Computed values

crystal	symmetry	case	functional	remark	result
MoCrAlC	P6₃mc	neutral vacancy on the Cr sublattice (V_Cr), supercell of 32 atoms	r²SCAN	-	electronic DOS in a window of about ±0.4 eV centered on the Fermi energy 0.597 states/eV per atom
FeCoNi₂B₂	Fmm2	-	PBEsol	-	electronic DOS in a window of about ±0.4 eV centered on the Fermi energy 0.929 states/eV per atom; spin polarization ratio near the Fermi energy -30.39 %; largest single-site spin moment (m_max) 1.743 μ_B; E_mix (ref. FeNiB and CoNiB, both Fmmm) 9.053 meV per atom
Ti5Si3	P63/mcm	Ge substituting for Si, 8.33% Ge	PBEsol	-	electronic DOS in a window of about ±0.4 eV centered on the Fermi energy 0.690 states/eV per atom
Re₂MoO₉	Cmmm	neutral vacancy on the O sublattice (V_O) (site 4 of 4), supercell of 24 atoms	PBE	doubtful	electronic DOS in a window of about ±0.4 eV centered on the Fermi energy 0.381 states/eV per atom
Sr2RuSnO6	I4/m	-	r²SCAN	-	electronic DOS in a window of about ±0.4 eV centered on the Fermi energy 0.153 states/eV per atom; spin polarization ratio near the Fermi energy -98.26 %; largest single-site spin moment (m_max) 1.126 μ_B
ZrTiW₁₂	Cmmm	-	LDA	-	electronic DOS in a window of about ±0.4 eV centered on the Fermi energy 0.601 states/eV per atom
GeSi8C3	P3m1	neutral Ge-on-Si antisite (site 5 of 8), 36-atom cell	PBEsol	-	electronic DOS in a window of about ±0.4 eV centered on the Fermi energy 0.218 states/eV per atom
Ti₃TaAl₈	Imm2	neutral vacancy on the Ti sublattice (V_Ti) (site 2 of 3), supercell of 24 atoms	MS2	-	electronic DOS in a window of about ±0.4 eV centered on the Fermi energy 0.423 states/eV per atom